First-principles data

compound	symmetry	case	functional	remark	result
transition state for diffusion of F into the Al-terminated γ-TiAl(110) surface	-	indices of the four-atom cell, the most weakly bound atom of an adsorbed layer of 4.4 F atoms/nm² (3 per cell), with the others left on the surface, between its most stable site on the surface and that up to 2.15 Å deep	rev-vdW-DF2	the saddle leads to a state with another adatom moved	frozen-host vibration frequency of the fluorine atom for the softer of its two modes transverse to the path 236 1/cm; frozen-host vibration frequency of the fluorine atom for the harder of its two modes transverse to the path 518 1/cm
cluster of 6 Co atoms on α-cristobalite SiO2(101) terminated by 2.4 OSi(CH3)3 and 2.4 OH groups per square nanometer	-	unreacted with the surface	r2SCAN+rVV10	this method missed its lab check; may include a change of the surface itself; an atom lies within the surface; a lower flat form between the capping groups may have been missed; rests on an intact structure that is metastable against reacting with the surface; the flat form may be barely stable, or a saddle; the flat form isn't level	energy of the heaped or upright form relative to the flat-lying form -3.06 eV
alpha-aluminum oxide	-	defect pair of a substitutional La impurity at the Al site and a substitutional La impurity at the Al site, minimum-energy configuration at every charge state	HSE06	not checked against measurements	minimum principal component of the elastic dipole tensor for q = 0 (positive = expansive) 34.2 eV; middle principal value of the elastic dipole tensor P_ij at q = 0 (positive = expands the crystal) 66.8 eV; maximum eigenvalue of the elastic dipole tensor P_ij for q = 0 (positive = expansive) 70.2 eV
a-InGaZnO4 model prepared by cooling at 270 K/ps	-	O atom (of a hydroxyl; neighbours In at 2.16 Å (which has 6 O), In at 2.25 Å (6 O), Zn at 2.26 Å (5 O), Zn at 2.45 Å (5 O); H at 0.969 Å; 0.97 Å from the defect) at interstitial H (charge +1; as a hydroxyl; nearest metals In at 2.5 Å, Zn at 2.5 Å, Zn at 2.7 Å, Zn at 2.7 Å and In at 2.7 Å), broadened by 1 eV, energy scale aligned to the experimental peak of ZnO	r2SCAN with a full core hole	not checked against measurements; a learned potential made the glass	X-ray absorption cross-section σ at O K-edge peak 1 of 2 1.41 Mb; oxygen K-edge photoabsorption cross section at peak 2 of 2 0.88 Mb
4H-SiC	P63mc	Si on C's site next to interstitial O, on the quasi-cubic site of C, net spin 0 μB at charge +2 and 1 μB at charge +1, in a metastable form at charge +2	HSE06	one charge is never the lowest (negative U); such energies were too low in their lab check	vertical emission energy for radiative capture of an electron by the defect in charge state +2 0.60 eV; E_opt (vertical), electron photoionization to the conduction band from charge +1 2.98 eV; vertical optical emission energy, defect to valence band, charge +1 before capture 0.16 eV; E_opt (vertical), hole photoionization to the valence band from charge +2 2.54 eV
Si2H6(ads) → SiH3SiH2(ads) + H(ads) on Me-amd-precovered (2.5 nm⁻²) Ir(111)	-	1.61 nm² cell, Me-amd: N,N'-dimethylacetamidinate	optB88-vdW//rev-vdW-DF2	the same calculation in rev-vdW-DF2 missed its lab check on clean surfaces' barriers; it may split as it lands; the saddle is mainly another motion than the bond's breaking; further bonds break past the saddle	activation energy (E_a) relative to the adsorbed reactant state 0.34 eV
amorphous multicomponent oxide with In, Ga and Zn cations in a mole ratio of 3:2:1	-	In atom (bonded to 6 O at 2.07 to 2.35 Å), defect-free quenched configuration #4	LAK on r2SCAN geometries	such values missed their lab check, which had only other elements; a learned potential made the glass	quadrupole coupling constant C_Q of ¹¹⁵In 216 MHz
bare MgO(100)	-	ordered monolayer of the alcohol C18H38O (R-OH → RO* + H*, R = octadecyl, H* on a surface anion), 3.25 molecules per nm², 2 per cell	optB88-vdW on rev-vdW-DF2 geometries	this kind of calculation missed its lab check; such changes were mostly too negative; protons moved, so the layer isn't quite the equation's product	change in work function after coating, taken as the vacuum-level step with band bending neglected 0.01 eV
cubic yttria	-	substitutional Sn impurity at the Y site, charge -2, spin 1/2, on the Y site with 6 O at a mean 2.28 Å, about C3 symmetry, nucleus: O with 3 Y at 2.16 to 2.26 Å, 2.84 Å from the atom with the most spin, mean of 3 alike	HSE06	this charge is never the stable one	¹⁷O Fermi contact term -25.2 MHz; ¹⁷O anisotropic hfi parameter (A∥ − a)/2 -4.11 MHz; ¹⁷O quadrupolar coupling constant C_Q -1.48 MHz; η_EFG 0.11; spin density integrated over the atom's Voronoi cell 0.041 electrons; PAW-sphere s spin population of the atom 0.003 electrons
amorphous In-Ga oxide (In:Ga = 1:2)	-	O atom (bonded to 2 In and 2 Ga; 3.89 Å from the defect) at interstitial H (charge -1; as H on metal; nearest metals In at 1.9 Å, In at 2.0 Å, Ga at 3.2 Å, Ga at 3.2 Å and In at 3.5 Å)	r²SCAN	such values missed their lab check; a learned potential made the glass; usually not the lowest form at this charge; includes a lasting rearrangement of the glass	¹⁷O NMR quadrupolar coupling parameter C_Q -2.88 MHz; quadrupolar asymmetry 0.61
surface reaction Ru(C2H5)Cl(CO)3* + H* ⟶ RuCl(CO)3* + C2H6* on the Al/Ru-terminated RuAl(110) slab	-	-	RPBE//rev-vdW-DF2	this method puts whole depositions too far uphill; a ligand is bound by another atom than usual	surface reaction energy ΔE, each adsorbate in its own cell -0.11 eV
the aqueous reaction H2O2 + Si(OH)3(OSi(OH)2(NHSiH3)) → SiH3(NH2) + Si(OH)2(OOH)(OSi(OH)3)	-	undissociated molecules at 1 mol/L in pure water, no explicit solvent	r2SCAN-D4/SMD//B3LYP-D4	checked against only a few measurements	G(products) − G(reactants) at 25 °C -18.4 kJ/mol
Si-Si bond-breaking attack of OH⁻(aq) on the SiH2F-SiH3 cluster model of silicon	-	3 additional explicit waters, etchant concentration 1 mol/L, associative mechanism, alternative to the lowest-energy path located	r2SCAN-D4/SMD//B3LYP-D4	this method missed its lab check; rough, as a constrained structure stands in for a saddle	Gibbs free energy barrier at 25 °C (largest rise from the reactants or any preceding minimum) 30.8 kJ/mol
the reactant complex of the gas-phase abstraction Ru(cod)(CO)3 + O → Ru(cyclo[CH2CH2CHCHCH2CHCHCH])(CO)3 + OH	-	triplet; cod: 1,5-cyclooctadiene	PBE0-D3(BJ)//ωB97X-D3(BJ)	not checked against measurements	relative enthalpy ΔH at 298 K (isolated reactants taken as zero) -114.6 kJ/mol
one V atom on free-standing nanoporous graphene with a F-terminated one-ring pore (6 C atoms removed, 6 rim atoms each bonded to one F)	-	-	rev-vdW-DF2 on r2SCAN+rVV10 geometries	not checked against measurements; a trap on the path costs more to leave; leaving the opening costs more	cross-layer diffusion barrier starting at the landing site 0.37 eV
Re	P63/mmc	F trapped at a vacancy	r²SCAN	not checked against measurements	common logarithm of the vacancy content per matrix atom that puts half of the F in F–vacancy complexes at 100 °C -47.9; common logarithm of the vacancy content per matrix atom that puts half of the F in F–vacancy complexes at 400 °C -26.8; common logarithm of the vacancy content per matrix atom that puts half of the F in F–vacancy complexes at 800 °C -17.0
gas-phase dissociative ionization e⁻ + AsMe2(NEt2) → AsMe2⁺ + NEt2 + 2 e⁻	-	-	ωB97M-V//ωB97X-D3(BJ)	not checked against measurements	E_th (thermochemical, 0 K) 10.12 eV
gaseous SiMe(OMe)	-	name: methoxo(methyl)silicon	binary-encounter-Bethe (BEB) theory on G0W0 levels//ωB97X-D3(BJ)	this method missed its lab check	total electron ionization (EI) cross-section maximum 11.6 Å²
zinc-blende GaAs	F-43m	Au on Ga's site, charge +1, spin 3/2, about C3v symmetry, nucleus: As with 4 Ga at 2.45 to 2.46 Å, 6.19 Å from the atom with the most spin, mean of 6 alike	r2SCAN on HSE06 geometries	the ground state is unsure	eQV_zz/h at the ⁷⁵As nucleus 9.98 MHz; spin density integrated over the atom's Voronoi cell 0.043 electrons
β-Si3N4(0001) with 6.0 NH2 and 6.0 NH per nm²	-	band of the wag of NH2 bonded to Si (one mode per cell) at the reacting site before the step N-H* + N-Hf(NH2)3* → (N)2Hf(NH2)2* + NH3 (earlier: HfCl4 binds at N-H and loses Cl as HCl, then NH3 replaces the grafted group's Cl with NH2, releasing HCl (three times)), 1.5 nm² cell	r2SCAN+rVV10	such values missed their lab check in r2SCAN+rVV10; less sure, as it couples to atoms that were held	vibrational frequency in the harmonic approximation 745 1/cm
reaction Pt(CH3)2(cod)* + O* → Pt(CH2)(CH3)(cod)* + OH* on Pt(111)	-	cod: 1,5-cyclooctadiene	rev-vdW-DF2	this method puts whole depositions too far uphill; an adsorbate's ring lies on the surface, and has nearly left its metal	surface reaction energy ΔE, each adsorbate in its own cell -0.13 eV
amorphous In-Ga oxide (In:Ga = 2:1)	-	O atom (bonded to 2 In and 1 Ga; to 3 In and 1 Ga without the defect; 2.74 Å from the defect) at an O vacancy holding two H (charge +2; as one H on metal and a hydroxyl; the missing O was bonded to 1 In and 2 Ga; nearest metals Ga at 2.0 Å, Ga at 2.1 Å, In at 2.4 Å, In at 3.0 Å and Ga at 3.7 Å)	LAK on r2SCAN geometries	such values missed their lab check; a learned potential made the glass	¹⁷O NMR quadrupolar coupling parameter C_Q 4.85 MHz
the reaction HfCl4* + SiI3* → HfCl3* + SiClI3* on Si-terminated HfSi(210) (axes b < c < a)	-	-	harmonic transition-state theory on r2SCAN+rVV10//rev-vdW-DF2	the same calculation in rev-vdW-DF2 missed its lab check on barriers; an adsorbate has partly split; a pose with a barely broken bond is lower; close to its periodic image, so may depend on the cell's size; the barrier may be too low, as DFT didn't follow the whole path; a much lower path may exist	300 °C reverse rate constant per site at unit coverages, log10(k/s⁻¹) 3.3
reaction of H3PO4 with Hf(OH)3–OHf(OH)3 (model compound for HfO2) that cleaves the Hf–O linkage in aqueous solution	-	extra explicit waters: 3, etchant: 1 M, path: new group binds to the metal first	ωB97M-V/SMD//B3LYP-D4	this method missed its lab check; the metal has fewer neighbors than in many solids, so may react far more easily than its film; the metal may hold too few waters; ωB97M-V's barriers on metals are below measured ones; forms with a further bridge, which can be much lower, were left out	ΔG‡ component at 25 °C from the electronic energy in vacuum 189.4 kJ/mol; continuum solvation term of the activation Gibbs energy ΔG‡ at 25 °C -123.2 kJ/mol; ZPE correction to the activation free energy at 25 °C -10.2 kJ/mol; thermal enthalpy component of the free energy barrier at 25 °C 0.8 kJ/mol; −TΔS contribution to ΔG‡ at 25 °C -2.3 kJ/mol
reaction Ru(dmpd)2(g) + 1/2 CH3OH(g) → Ru(s) + 2 Hdmpd(g) + 1/2 CO(g)	-	Hdmpd: 2,4-dimethyl-1,3-pentadiene, dmpd: 2,4-dimethylpentadienyl	r2SCAN+rVV10//rev-vdW-DF2	this method missed its lab check, putting depositions too far uphill	reaction energy (electronic) -0.31 eV; reaction free energy at 200 °C with each gas at 1 bar -1.53 eV; reaction free energy at 300 °C with each gas at 1 bar -1.77 eV; reaction free energy at 400 °C with each gas at 1 bar -2.01 eV
hexagonal titanium diboride (TiB2)	P6/mmm	Cr diffusion by exchange with a vacancy, substituting for Ti, as a complex with a vacant Ti site	optB86b-vdW on r2SCAN geometries	not checked against measurements; may not be converged with the cell's size	E_b(solute–vacancy), with E_b > 0 for attraction 0.48 eV
CuAu-I ordered InGaAs2	P-4m2	defect pair of a H interstitial and a Ga vacancy, In and Ga in alternate (001) planes (the real alloy is mostly random), charge -2, Cs symmetry, local vibrational mode: the highest of 3, mainly a stretch of As-H	r²SCAN	-	KE(defect H)/KE(mode) 0.99; angle of the mode eigenvector to the crystallographic c axis at the defect's hydrogen atom 53 deg
cubic Sc2O3	Ia-3	Al on Sc's site next to interstitial H, charge +1, C1 symmetry, atom: the defect's H, with 1 O and 1 Sc as neighbours	r²SCAN	-	angle at the hydrogen atom between its bonds to O and Sc 80 deg; d(H···O) to the closest acceptor that O–H points towards 1.75 Å; O···O distance to the nearest acceptor that the O–H bond points toward 2.61 Å; O–H···O bond angle for the closest acceptor that O–H points towards 144 deg
HZO (HfZrO4)	Pc	defect pair of a substitutional Y impurity at the Zr site and a substitutional N impurity at the O site, polar orthorhombic phase, Hf and Zr in alternate (001) planes, charge +3, spin 1/2, on the O site with 1 Hf and 2 Zr at a mean 2.11 Å, about C1 symmetry, nucleus: O with 2 Hf at 2.06 to 2.36 Å and 2 Zr at 2.16 to 2.22 Å, 3.5 Å from the atom with the most spin	r2SCAN on HSE06 geometries	-	spin density integrated over the atom's Voronoi cell 0.009 electrons
shorted FeCAP made of (001)-oriented Pca21 Hf0.5Zr0.5O2 and (111)-oriented, tantalum-terminated TaN electrodes	-	cation-ordered alloy, 8 cation planes thick, rocksalt TaN coherently strained to the film, sharp interfaces, no domain walls, P with respect to cubic fluorite, oxygen excess of 1/2 per outermost cation at the upper interface, P toward that interface	r2SCAN+rVV10	the same calculation in HSE06 missed its lab check; an electrode reconstructed	electron barrier Φ_e at the interface with negative bound polarization charge 1.02 eV; electron Schottky barrier height with polarization pointing toward the interface 1.09 eV; φ_Bp at the interface where P points from the electrode into the film 3.61 eV; p-type Schottky barrier with polarisation pointing towards the interface 3.53 eV
amorphous multicomponent oxide with In, Ga and Zn cations in a mole ratio of 3:1:1	-	O atom (bonded to 3 In and 1 Zn; 3.07 Å from the defect) at an O vacancy with one H 2.2 Å away (charge -1; as H on metal; the missing O was bonded to 2 In and 1 Zn; the metals nearest to the vacant site are In at 1.6 Å, Zn at 1.7 Å, In at 2.4 Å, Ga at 3.3 Å and In at 3.5 Å)	LAK on r2SCAN geometries	such values missed their lab check; a learned potential made the glass; it may ionize in a larger cell; metals trap two of the electrons, and in HSE06 such forms are almost never as stable as charge +1	¹⁷O NMR quadrupolar coupling parameter C_Q -1.76 MHz
a free-standing (101) film of 6 cation layers cut from anatase (I41/amd) TiO2	-	2×1 cell, bare, doped with 1 Ta for Ti and 1 N for O per 39 Å² cell, dopants in the second cation layer	r2SCAN+rVV10	not checked against measurements	average bond-vector distortion on doping, cation layer 1 counted from the dopant side 0.07 Å; average bond-vector distortion on doping, cation layer 2 counted from the dopant side 0.10 Å; average bond-vector distortion on doping, cation layer 3 counted from the dopant side 0.02 Å; average bond-vector distortion on doping, cation layer 4 counted from the dopant side 0.01 Å; average bond-vector distortion on doping, cation layer 5 counted from the dopant side 0.00 Å; average bond-vector distortion on doping, cation layer 6 counted from the dopant side 0.00 Å